{"compound": "Au3La2Zn6", "space_group": "No. 189", "method": "DFT (r2SCAN)", "hyperbolic bandwidth [eV]": 0.00, "average interband ε₂ between 800 and 2500 nm": 58}
{"compound": "Pt3Si4", "space_group": "No. 12", "method": "DFT (r2SCAN)", "hyperbolic bandwidth [eV]": 0.00, "average interband ε₂ between 800 and 2500 nm": 25}
{"compound": "Ni2SnY", "space_group": "No. 51", "method": "DFT (r2SCAN)", "hyperbolic bandwidth [eV]": 0.00, "average interband ε₂ between 800 and 2500 nm": 46}
{"compound": "AuIrZr2", "space_group": "No. 123", "method": "DFT (r2SCAN)", "hyperbolic bandwidth [eV]": 0.00, "average interband ε₂ between 800 and 2500 nm": 51}
{"compound": "Hf6Rh5Zn", "space_group": "No. 71", "method": "DFT (r2SCAN)", "hyperbolic bandwidth [eV]": 0.00, "average interband ε₂ between 800 and 2500 nm": 44}
{"compound": "Mg6Rh5Zn", "space_group": "No. 71", "method": "DFT (r2SCAN)", "hyperbolic bandwidth [eV]": 0.00, "average interband ε₂ between 800 and 2500 nm": 33}
{"compound": "AuCu2In4", "space_group": "No. 166", "method": "DFT (r2SCAN)", "hyperbolic bandwidth [eV]": 0.00, "average interband ε₂ between 800 and 2500 nm": 47}
{"compound": "In5Sr", "space_group": "No. 191", "method": "DFT (r2SCAN)", "hyperbolic bandwidth [eV]": 0.00, "average interband ε₂ between 800 and 2500 nm": 71}
{"compound": "BaMgAg3", "space_group": "P63/mmc", "method": "DFT (r2SCAN)", "hyperbolic bandwidth [eV]": 0.00, "average interband ε₂ between 800 and 2500 nm": 30}
{"compound": "InRh5Sc6", "space_group": "No. 71", "method": "DFT (r2SCAN)", "hyperbolic bandwidth [eV]": 0.00, "average interband ε₂ between 800 and 2500 nm": 40}
{"compound": "CoPtV2", "space_group": "No. 123", "method": "DFT (r2SCAN)", "hyperbolic bandwidth [eV]": 0.00, "average interband ε₂ between 800 and 2500 nm": 41}
{"compound": "SrIn2Bi", "space_group": "P4/mmm", "method": "r2SCAN+rVV10", "hyperbolic bandwidth [eV]": 0.00, "average interband ε₂ between 800 and 2500 nm": 53}